First-principles data

At the DFT (PBEsol) level, Br2Cl2Cs2F2Ge [Fmmm] (remark: doubtful) shows a hole mass (harmonic mean over directions) of 1.231 m_e.